Computed values

Task: estimate the r²SCAN result for trigonal NbNa2F6 (P-31m).
Answer: net magnetization 0.00 μB/atom

Task: estimate the HSE06 result for Sr7Ga2Sn23O32 (P1).
Answer: computed band gap 1.75 eV

Task: estimate the the study of doping limits (r2SCAN+rVV10, against HSE06's band edges) result for CaMgTe2 (R-3m).
Answer: p-type doping limit relative to the valence band maximum -0.27 eV, n-type dopability limit below the conduction-band minimum (CBM) 0.25 eV and larger of the n-type and p-type doping limits 0.25 eV

Q: What does r²SCAN give for the (11-21) face of hexagonal La2Li3As3 (P6_3/mcm) (remark: on (11−21), N next to La and Li, H to As)?
A: The r2SCAN dissociative adsorption energy of NH3 (adjacent fragments) is -0.52 eV.

Q: What does r²SCAN give for a neutral O vacancy in Cu15V9O32 (C2/m) (O-rich)?
A: The ΔEf is 3.42 eV.

Task: estimate the r²SCAN result for rhombohedral Sc7O3N4 (R-3m).
Answer: crystal density 4.43 g/cm^3, formation energy ΔEcp relative to the most competing phases 2 meV atom⁻¹, cohesive energy (E_coh) 6.69 eV atom⁻¹ and total DOS at the Fermi energy 0.23 per eV per atom

Q: What does r2SCAN+rVV10 give for trigonal Ti15S28 (P321)?
A: The atomic volume is 19.6 Å^3/atom.

Task: estimate the r²SCAN result for triclinic As5H3S4 (P1).
Answer: r2SCAN-calculated ε_inf 4.19